Relaxed structures from a DFT study of Ga on W's site at the ⟨100⟩ edge dislocation in W (Im-3m)

They can include metastable forms and reference structures, such as a clean host or a free molecule. Learned potentials proposed many of the starting structures, and made any amorphous part.

The defect in the dipole's cell (GaW587), relaxed in PBEsol with the first 376 atoms held:
588
Lattice="33.445 0 0 0.0809 31.2054 2.2307 0 0 8.9226" pbc="T T T"
W 2.45 0.112 2.232
W 15.821 0.064 2.232
W 5.795 0.27 2.232
W 12.425 0.322 2.232
W 9.115 0.389 2.233
W 17.658 2.068 2.232
W 0.664 2.185 2.232
W 3.999 2.333 2.232
W 14.274 2.309 2.232
W 7.396 2.539 2.232
W 10.779 2.627 2.232
W 19.402 4.161 2.232
W 29.096 4.163 2.231
W 16.137 4.323 2.232
W 32.348 4.284 2.231
W 2.171 4.414 2.232
W 12.809 4.541 2.233
W 5.481 4.56 2.232
W 8.957 4.834 2.232
W 21.084 6.326 2.231
W 24.266 6.288 2.231
W 27.449 6.329 2.231
W 17.896 6.437 2.232
W 30.641 6.422 2.231
W 0.392 6.541 2.232
W 14.69 6.59 2.232
W 3.595 6.667 2.232
W 11.393 6.681 2.233
W 6.807 6.814 2.232
W 22.718 8.534 2.231
W 25.854 8.534 2.232
W 19.59 8.608 2.232
W 28.993 8.598 2.231
W 16.487 8.743 2.232
W 32.126 8.707 2.232
W 1.792 8.837 2.232
W 13.454 8.913 2.232
W 4.85 8.987 2.232
W 7.802 9.185 2.233
W 10.563 9.183 2.232
W 21.205 10.814 2.231
W 24.3 10.77 2.231
W 27.401 10.803 2.231
W 18.135 10.932 2.232
W 30.495 10.9 2.231
W 0.12 11.032 2.232
W 15.109 11.109 2.232
W 3.159 11.185 2.232
W 12.132 11.34 2.232
W 6.156 11.366 2.233
W 9.147 11.52 2.232
W 22.769 13.034 2.231
W 25.846 13.027 2.231
W 19.71 13.134 2.232
W 28.918 13.105 2.231
W 31.969 13.237 2.232
W 16.683 13.304 2.232
W 1.557 13.392 2.232
W 13.679 13.516 2.232
W 4.576 13.559 2.232
W 7.603 13.698 2.233
W 10.657 13.694 2.232
W 18.22 15.505 2.232
W 33.437 15.603 2.232
W 15.21 15.702 2.232
W 3.022 15.76 2.233
W 6.063 15.893 2.233
W 9.124 15.944 2.233
W 12.184 15.875 2.233
W 1.46 17.969 2.232
W 4.512 18.101 2.233
W 13.72 18.072 2.232
W 7.584 18.179 2.233
W 10.661 18.172 2.233
W 2.935 20.306 2.233
W 6.028 20.403 2.233
W 9.13 20.437 2.233
W 12.224 20.392 2.233
W 4.436 22.608 2.233
W 7.576 22.673 2.232
W 10.712 22.672 2.233
W 2.789 24.784 2.233
W 5.981 24.877 2.233
W 9.164 24.918 2.233
W 12.345 24.88 2.233
W 4.334 27.044 2.233
W 7.571 27.131 2.233
W 10.794 27.138 2.233
W 2.628 29.161 2.232
W 5.926 29.295 2.233
W 12.462 29.318 2.232
W 9.198 29.371 2.233
W 0.782 0.036 4.463
W 4.119 0.189 4.463
W 14.101 0.205 4.463
W 7.46 0.346 4.463
W 10.766 0.388 4.463
W 32.454 2.115 4.462
W 15.971 2.182 4.463
W 2.324 2.257 4.463
W 5.684 2.424 4.463
W 12.457 2.529 4.462
W 9.075 2.605 4.463
W 21.022 4.102 4.462
W 27.475 4.113 4.462
W 17.77 4.238 4.462
W 30.719 4.221 4.462
W 0.532 4.348 4.462
W 14.488 4.428 4.463
W 3.808 4.481 4.462
W 7.179 4.674 4.463
W 10.594 4.912 4.462
W 22.674 6.297 4.462
W 25.855 6.3 4.462
W 19.489 6.374 4.462
W 29.042 6.37 4.462
W 16.29 6.512 4.463
W 32.237 6.48 4.462
W 1.988 6.603 4.462
W 5.187 6.731 4.463
W 13.061 6.655 4.463
W 8.479 6.904 4.462
W 24.284 8.525 4.462
W 21.151 8.563 4.462
W 27.423 8.559 4.462
W 30.56 8.65 4.462
W 18.032 8.67 4.462
W 0.24 8.77 4.463
W 14.951 8.826 4.463
W 3.329 8.908 4.463
W 11.968 9.009 4.462
W 6.335 9.067 4.464
W 9.197 9.36 4.463
W 22.75 10.782 4.462
W 25.85 10.777 4.462
W 28.95 10.845 4.462
W 19.666 10.865 4.462
W 16.614 11.014 4.463
W 32.033 10.962 4.462
W 1.644 11.107 4.463
W 13.614 11.212 4.463
W 4.661 11.273 4.463
W 7.637 11.475 4.463
W 10.658 11.481 4.463
W 24.307 13.019 4.462
W 21.236 13.073 4.462
W 27.384 13.057 4.462
W 18.192 13.211 4.462
W 30.446 13.166 4.462
W 0.043 13.313 4.463
W 15.179 13.408 4.463
W 3.068 13.475 4.463
W 6.085 13.639 4.463
W 12.176 13.619 4.463
W 9.13 13.722 4.463
W 31.923 15.524 4.463
W 16.715 15.603 4.463
W 1.507 15.683 4.463
W 4.54 15.831 4.463
W 13.7 15.797 4.463
W 7.59 15.933 4.464
W 10.656 15.926 4.463
W 33.387 17.894 4.463
W 2.984 18.04 4.463
W 15.238 17.995 4.463
W 12.194 18.133 4.463
W 6.046 18.15 4.464
W 9.123 18.187 4.464
W 1.396 20.244 4.463
W 13.764 20.341 4.463
W 4.48 20.361 4.463
W 7.579 20.429 4.463
W 10.68 20.424 4.464
W 2.869 22.557 4.463
W 6.007 22.647 4.463
W 12.279 22.643 4.463
W 9.146 22.681 4.463
W 4.387 24.836 4.464
W 7.574 24.906 4.463
W 10.756 24.91 4.463
W 2.711 26.986 4.463
W 5.955 27.093 4.463
W 9.185 27.148 4.463
W 12.408 27.104 4.463
W 4.28 29.231 4.463
W 14.113 29.237 4.463
W 7.566 29.345 4.463
W 10.829 29.363 4.463
W 2.45 0.112 6.693
W 15.821 0.064 6.694
W 5.795 0.27 6.694
W 12.425 0.322 6.694
W 9.115 0.389 6.694
W 17.658 2.068 6.693
W 0.664 2.185 6.693
W 3.999 2.333 6.693
W 14.274 2.309 6.694
W 7.396 2.539 6.694
W 10.779 2.627 6.694
W 19.402 4.161 6.693
W 29.096 4.163 6.693
W 16.137 4.323 6.693
W 32.348 4.284 6.693
W 2.171 4.414 6.693
W 12.809 4.541 6.694
W 5.481 4.56 6.694
W 8.957 4.834 6.694
W 21.084 6.326 6.693
W 24.266 6.288 6.693
W 27.449 6.329 6.693
W 17.896 6.437 6.693
W 30.641 6.422 6.693
W 0.392 6.541 6.693
W 14.69 6.59 6.693
W 3.595 6.667 6.693
W 11.393 6.681 6.694
W 6.807 6.814 6.693
W 22.718 8.534 6.693
W 25.854 8.534 6.693
W 19.59 8.608 6.693
W 28.993 8.598 6.693
W 16.487 8.743 6.693
W 32.126 8.707 6.693
W 1.792 8.837 6.693
W 13.454 8.913 6.693
W 4.85 8.987 6.694
W 7.802 9.185 6.694
W 10.563 9.183 6.694
W 21.205 10.814 6.693
W 24.3 10.77 6.692
W 27.401 10.803 6.693
W 18.135 10.932 6.693
W 30.495 10.9 6.693
W 0.12 11.032 6.693
W 15.109 11.109 6.693
W 3.159 11.185 6.693
W 12.132 11.34 6.693
W 6.156 11.366 6.694
W 9.147 11.52 6.694
W 22.769 13.034 6.693
W 25.846 13.027 6.693
W 19.71 13.134 6.693
W 28.918 13.105 6.693
W 31.969 13.237 6.693
W 16.683 13.304 6.693
W 1.557 13.392 6.693
W 13.679 13.516 6.694
W 4.576 13.559 6.694
W 7.603 13.698 6.694
W 10.657 13.694 6.694
W 18.22 15.505 6.693
W 33.437 15.603 6.694
W 15.21 15.702 6.693
W 3.022 15.76 6.694
W 6.063 15.893 6.694
W 9.124 15.944 6.694
W 12.184 15.875 6.694
W 1.46 17.969 6.694
W 4.512 18.101 6.694
W 13.72 18.072 6.694
W 7.584 18.179 6.694
W 10.661 18.172 6.694
W 2.935 20.306 6.694
W 6.028 20.403 6.694
W 9.13 20.437 6.694
W 12.224 20.392 6.694
W 4.436 22.608 6.694
W 7.576 22.673 6.694
W 10.712 22.672 6.694
W 2.789 24.784 6.694
W 5.981 24.877 6.694
W 9.164 24.918 6.694
W 12.345 24.88 6.694
W 4.334 27.044 6.694
W 7.571 27.131 6.694
W 10.794 27.138 6.694
W 2.628 29.161 6.694
W 5.926 29.295 6.694
W 12.462 29.318 6.694
W 9.198 29.371 6.694
W 0.782 0.036 8.924
W 4.119 0.189 8.924
W 14.101 0.205 8.925
W 7.46 0.346 8.925
W 10.766 0.388 8.925
W 32.454 2.115 8.924
W 15.971 2.182 8.924
W 2.324 2.257 8.924
W 5.684 2.424 8.925
W 12.457 2.529 8.924
W 9.075 2.605 8.925
W 21.022 4.102 8.924
W 27.475 4.113 8.924
W 17.77 4.238 8.924
W 30.719 4.221 8.924
W 0.532 4.348 8.924
W 14.488 4.428 8.925
W 3.808 4.481 8.924
W 7.179 4.674 8.924
W 10.594 4.912 8.924
W 22.674 6.297 8.924
W 25.855 6.3 8.924
W 19.489 6.374 8.924
W 29.042 6.37 8.923
W 16.29 6.512 8.924
W 32.237 6.48 8.924
W 1.988 6.603 8.924
W 5.187 6.731 8.925
W 13.061 6.655 8.925
W 8.479 6.904 8.924
W 24.284 8.525 8.924
W 21.151 8.563 8.924
W 27.423 8.559 8.924
W 30.56 8.65 8.924
W 18.032 8.67 8.924
W 0.24 8.77 8.924
W 14.951 8.826 8.924
W 3.329 8.908 8.924
W 11.968 9.009 8.924
W 6.335 9.067 8.925
W 9.196 9.36 8.925
W 22.75 10.782 8.924
W 25.85 10.777 8.924
W 28.95 10.845 8.924
W 19.666 10.865 8.924
W 16.614 11.014 8.925
W 32.033 10.962 8.924
W 1.644 11.107 8.925
W 13.614 11.212 8.924
W 4.661 11.273 8.925
W 7.637 11.475 8.925
W 10.658 11.481 8.925
W 24.307 13.019 8.924
W 21.236 13.073 8.924
W 27.384 13.057 8.924
W 18.192 13.211 8.924
W 30.446 13.166 8.924
W 0.043 13.313 8.925
W 15.179 13.408 8.924
W 3.068 13.475 8.924
W 6.085 13.639 8.925
W 12.176 13.619 8.925
W 9.13 13.722 8.925
W 31.923 15.524 8.924
W 16.715 15.603 8.924
W 1.507 15.683 8.924
W 4.54 15.831 8.924
W 13.7 15.797 8.924
W 7.59 15.933 8.924
W 10.656 15.926 8.924
W 33.387 17.894 8.923
W 2.984 18.04 8.924
W 15.238 17.995 8.924
W 12.194 18.133 8.924
W 6.046 18.15 8.924
W 9.123 18.187 8.924
W 1.396 20.244 8.924
W 13.764 20.341 8.924
W 4.48 20.361 8.924
W 7.579 20.429 8.924
W 10.68 20.424 8.924
W 2.869 22.557 8.924
W 6.007 22.647 8.924
W 12.279 22.643 8.924
W 9.146 22.681 8.924
W 4.387 24.836 8.924
W 7.574 24.906 8.924
W 10.756 24.91 8.924
W 2.711 26.986 8.924
W 5.955 27.093 8.924
W 9.185 27.148 8.924
W 12.408 27.104 8.924
W 4.28 29.231 8.924
W 14.113 29.237 8.924
W 7.566 29.345 8.924
W 10.829 29.363 8.924
W 24.236 1.843 2.231
W 20.967 1.902 2.232
W 27.504 1.906 2.231
W 30.798 2.041 2.232
W 22.638 4.072 2.232
W 25.862 4.076 2.231
W 21.247 15.332 2.23
W 24.306 15.262 2.231
W 27.368 15.312 2.23
W 30.409 15.445 2.232
W 22.777 17.515 2.229
W 25.829 17.506 2.23
W 28.857 17.643 2.231
W 19.754 17.688 2.231
W 31.874 17.814 2.232
W 16.748 17.902 2.232
W 24.294 19.69 2.229
W 27.283 19.829 2.234
W 21.305 19.856 2.228
W 30.276 20.017 2.231
W 18.324 20.093 2.231
W 33.311 20.175 2.232
W 15.295 20.275 2.232
W 22.884 21.991 2.223
W 28.591 22.217 2.233
W 19.986 22.282 2.233
W 31.639 22.37 2.233
W 1.303 22.501 2.232
W 16.947 22.462 2.232
W 13.842 22.599 2.232
W 22.022 24.45 2.243
W 26.595 24.396 2.207
W 29.831 24.537 2.232
W 18.748 24.613 2.231
W 33.034 24.667 2.234
W 15.54 24.77 2.232
W 24.32 26.374 2.221
W 20.664 26.649 2.245
W 27.927 26.624 2.23
W 31.249 26.79 2.232
W 1.079 26.924 2.232
W 17.312 26.882 2.232
W 14.033 27.046 2.232
W 22.624 28.635 2.245
W 25.993 28.645 2.226
W 19.176 28.9 2.233
W 29.41 28.86 2.232
W 32.757 29.019 2.232
W 15.779 29.136 2.232
W 24.31 30.828 2.232
W 20.994 30.916 2.234
W 27.622 30.92 2.229
W 17.607 31.143 2.232
W 30.97 31.089 2.232
W 25.665 21.992 2.251
W 22.604 1.855 4.463
W 25.867 1.858 4.462
W 19.314 1.978 4.46
W 29.147 1.97 4.462
W 24.249 4.062 4.462
W 22.774 15.28 4.462
W 25.84 15.271 4.462
W 19.73 15.408 4.462
W 28.891 15.372 4.462
W 24.303 17.482 4.462
W 21.257 17.583 4.462
W 27.348 17.56 4.462
W 30.364 17.728 4.463
W 18.252 17.797 4.462
W 22.784 19.716 4.462
W 25.798 19.72 4.462
W 28.775 19.926 4.462
W 19.821 19.984 4.462
W 31.788 20.1 4.462
W 16.817 20.191 4.462
W 24.237 21.857 4.463
W 27.096 22.12 4.462
W 21.469 22.161 4.463
W 30.096 22.298 4.462
W 18.483 22.374 4.463
W 33.187 22.438 4.463
W 15.401 22.537 4.463
W 24.917 24.323 4.464
W 20.378 24.519 4.462
W 28.19 24.468 4.462
W 31.427 24.604 4.463
W 1.187 24.728 4.463
W 17.149 24.694 4.463
W 13.944 24.834 4.463
W 22.692 26.385 4.462
W 26.202 26.539 4.462
W 29.594 26.715 4.462
W 18.977 26.773 4.462
W 32.889 26.859 4.463
W 15.67 26.969 4.463
W 24.322 28.604 4.462
W 20.941 28.725 4.463
W 27.722 28.768 4.462
W 31.09 28.943 4.462
W 17.47 29.023 4.462
W 0.97 29.091 4.463
W 22.658 30.849 4.462
W 25.964 30.854 4.462
W 19.319 31.017 4.462
W 29.299 31.007 4.462
W 32.64 31.167 4.462
W 24.237 1.843 6.692
W 20.967 1.904 6.693
W 27.504 1.906 6.693
W 30.797 2.039 6.693
W 22.638 4.074 6.693
W 25.862 4.076 6.693
W 21.248 15.332 6.694
W 24.306 15.262 6.693
W 27.368 15.312 6.694
W 30.408 15.445 6.693
W 22.776 17.515 6.696
W 25.829 17.506 6.694
W 28.856 17.642 6.694
W 19.753 17.688 6.694
W 31.874 17.814 6.693
W 16.748 17.902 6.693
W 24.294 19.69 6.696
W 27.283 19.829 6.691
W 21.305 19.855 6.697
W 30.276 20.017 6.694
W 18.324 20.093 6.693
W 33.311 20.175 6.693
W 15.295 20.275 6.693
W 22.883 21.99 6.702
W 25.665 21.993 6.674
W 28.592 22.217 6.692
W 19.986 22.282 6.692
W 31.639 22.369 6.693
W 1.303 22.501 6.693
W 16.947 22.462 6.693
W 13.841 22.599 6.694
W 26.596 24.396 6.717
W 22.024 24.451 6.681
W 29.832 24.537 6.693
W 18.748 24.613 6.694
W 33.034 24.667 6.691
W 15.54 24.771 6.693
W 24.323 26.376 6.703
W 20.663 26.649 6.68
W 27.928 26.624 6.694
W 31.249 26.79 6.693
W 1.079 26.924 6.693
W 17.312 26.882 6.693
W 14.033 27.046 6.694
W 22.624 28.634 6.68
W 25.994 28.646 6.697
W 19.176 28.9 6.691
W 29.41 28.86 6.693
W 32.757 29.019 6.693
W 15.778 29.136 6.693
W 24.31 30.828 6.691
W 20.995 30.917 6.691
W 27.622 30.92 6.695
W 17.607 31.143 6.692
W 30.97 31.088 6.693
W 22.604 1.855 8.922
W 25.867 1.859 8.923
W 19.313 1.979 8.925
W 29.147 1.97 8.924
W 24.249 4.062 8.923
W 22.774 15.283 8.924
W 25.84 15.274 8.923
W 19.731 15.411 8.923
W 28.89 15.373 8.923
W 24.302 17.49 8.923
W 21.261 17.595 8.923
W 27.346 17.568 8.923
W 30.364 17.73 8.924
W 18.252 17.798 8.924
W 25.79 19.744 8.924
W 22.802 19.759 8.924
W 28.772 19.932 8.924
W 19.823 19.988 8.924
W 31.788 20.099 8.924
W 16.817 20.192 8.924
W 24.299 21.982 8.924
W 27.112 22.123 8.923
W 21.477 22.166 8.924
W 30.111 22.292 8.924
W 18.482 22.374 8.924
W 33.191 22.438 8.924
W 15.4 22.538 8.924
W 20.366 24.517 8.924
W 28.247 24.461 8.924
Ga 24.283 24.557 8.919
W 31.435 24.602 8.924
W 1.191 24.728 8.924
W 17.151 24.696 8.924
W 13.944 24.834 8.924
W 22.443 26.508 8.924
W 26.192 26.478 8.923
W 29.602 26.719 8.924
W 18.987 26.777 8.924
W 32.889 26.858 8.924
W 15.672 26.969 8.924
W 24.305 28.608 8.923
W 27.702 28.748 8.923
W 20.908 28.759 8.923
W 31.09 28.945 8.924
W 17.472 29.023 8.924
W 0.971 29.09 8.924
W 22.658 30.846 8.923
W 25.96 30.849 8.923
W 19.31 31.026 8.924
W 29.294 31.004 8.924
W 32.64 31.167 8.924
